{"formula": "IrCo3La2As4", "sg": "#115", "xc": "r²SCAN", "quadrupole coupling size (Ir) [MHz]": 81.0, "highest NQR line (Ir) [MHz]": 40.5}
{"formula": "TiScN", "sg": "#62", "xc": "r²SCAN", "quadrupole coupling size (Ti) [MHz]": 5.82, "highest NQR line (Ti) [MHz]": 1.14, "field gradient Vzz (N) [×10²¹ V/m²]": -0.46, "field gradient's asymmetry (N)": 0.59, "quadrupole coupling size (N) [MHz]": 0.228, "highest NQR line (N) [MHz]": 0.204}